| crystal | case | method | remark | S–C separation at the saddle point for the bond that breaks [Å] | minimum possible magnitude of the transition state's imaginary frequency [cm-1] | ZPE correction to the barrier [eV] |
|---|---|---|---|---|---|---|
| bare W(110) | reaction C3H4F3S* → C3H4F3* + S* at a full inhibitor layer of CF3C2H4SH (bound by CF3C2H4SH → C3H4SF3* + ½ H2; 6.1 per nm²), 1.48 nm² cell | r2SCAN+rVV10 | the top and products are at different molecules of the layer | 2.37 | 199 | -0.06 |